| Compound | System | Functional | Remark | Outward kinetic energy left to the HfCl3O once it has escaped (estimated after a recoil of 16.31 eV) [eV] | Outward kinetic energy left to the HfCl3O once it has escaped (estimated after a recoil of 17.21 eV) [eV] | Outward kinetic energy left to the HfCl3O once it has escaped (estimated after a recoil of 20.89 eV) [eV] | Outward kinetic energy left to the HfCl3O once it has escaped (estimated after a recoil of 29.3 eV) [eV] |
|---|---|---|---|---|---|---|---|
| chlorinated monoclinic HfO2(-111) bearing 2.3 terminal Cl/nm² and 6.9 μ-Cl/nm² | recoil ejection of HfCl from the surface, kick along the outward normal to the group HfCl as a whole with ligands that it shared with its neighbours, which has 6 Hf-O, 1 Hf-Cl and 1 Cl-Hf bonds to the surface and whose Hf lies 2.88 Å below the highest atom, 1.31 nm² cell at 0 K | r2SCAN molecular dynamics | not checked against measurements | 0.90 | 1.47 | 3.09 | 9.08 |